| formula | symmetry | case | functional | remark | result | experimental value |
|---|---|---|---|---|---|---|
| monoclinic TaW₅Nb₂C₆ | Pm | - | PET-OMat-S (machine-learned potential) | - | shear modulus (Hill average) 127.7 GPa; Young's modulus (Hill average) 336.6 GPa; highest zone-centre vibration of the computed cell 705.9 cm⁻¹; energy of mixing from Ta3NbC3 and W3NbC3 in the R3m structure -3.144 meV/atom; Poisson's ratio (Hill average) 0.318; longitudinal speed of sound in a polycrystal 5.924 km/s | - |
| monoclinic Ta₃Nb₄VC₈ | Cm | - | r2SCAN | - | density 9.753 g/cm³; mean distance to the nearest neighbour 2.206 Å; lattice constant a 16.77 Å; lattice constant b 3.037 Å; lattice constant c 7.695 Å; β of the conventional cell 112.7 ° | - |
| (0 0 1)-oriented FeB-type TiB surface | - | t_film = 9.1 Å | MACE-MPA-0 (machine-learned potential) | - | surface energy 3.04 J/m² | - |
| anhydrite (CaSO₄) | - | In_{Ca}, on 1 of 8 sublattice sites | r2SCAN | doubtful | largest spin moment on one atom 0.286 μB | - |
| GeSi2C2Sn | P3m1 | Ga substituting for Ge, 1 in 4 | WC | - | density of states within about 0.4 eV of the Fermi level 0.128 states/eV per atom | - |
| monoclinic ZrSn₂S₆ | C2/m | two-dimensional (2D) nanosheet, 1-layer-thick film | LDA | - | electron affinity 5.95 eV | - |
| Al2AsPO8 | I-4 | neutral O interstitial, 24-atom cell | HSE06@PBE | - | calculated widest gap near the Fermi level 5.414 eV; calculated gap between filled and empty levels 5.414 eV | - |
| orthorhombic ordered W₀.₅Mo₀.₅Te₂ | Pmmn | two-dimensional (2D) nanosheet, 4-layer slab | PBE | - | calculated band gap 0.95 eV | - |
| (1 0 0)-oriented tetragonal Al₃PAs₂ surface | I4̄m2 | t_film = 4.0 Å | r2SCAN | - | calculated smallest direct gap 2.598 eV | - |
| monoclinic ZrTaS₄ | P2/m | - | LDA | - | density of states within about 0.2 eV of the Fermi level 0.346 states/eV per atom | - |
| (1 0 0)-oriented orthorhombic ordered Ta₀.₅Nb₀.₅N surface | Imm2 | t_film = 8.9 Å | rev-vdW-DF2 | - | work function 4.49 eV | - |
| rutile NiF₂ | P4₂/mnm | with -0.8% equibiaxial strain applied parallel to (001) | PBEsol | - | largest spin moment on one atom 1.559 μB | unstrained NiF2 (tetragonal, P42/mnm): ordered moment = 2 μB (for Ni, 23 K) |
| (0 0 1)-oriented monoclinic TaGeSi surface | C2 | t_film = 13.3 Å | PBEsol | - | mean distance to the nearest neighbour 2.566 Å; distance between the film's outermost nuclei 11.96 Å; shortest distance between two atoms 2.523 Å | - |
| NiAl4 | R-3m | (10-11) surface, 7.3 Å film | MACE-MPA-0 (machine-learned potential) | - | surface energy 1.08 J/m² | - |
| GeSi2 | C2/m | - | PET-OMat-S (machine-learned potential) | - | volume 21.4 Å³ per atom | - |
| GeSn3Si2N8 | Pm | - | PW91 | - | calculated band gap 1.39 eV | - |